Simulation summary

crystal  case  functional  remark  Hf 4f7/2 BE (vs. E_vac of the adsorbate-free surface, one-point calibration to experiment) [eV]
hydroxylated monoclinic HfO2(001), with 7.6 bridging OH per nm²  surface Hf atom (bonded to 5 O, and to F of the adsorbate; 1.2 Å below the adsorbate-free surface's top heavy atom) beside reacted XeF2 (split into Xe (with no bond to the surface) and 2 × F (on Hf)), coverage 0.95 per nm²  PBEsol ΔSCF on r²SCAN+rVV10 geometries  its lab check passed, but had no case like this; its calibration, in a metal, may not carry over; other products may be lower; less sure for a transition metal in a compound  21.46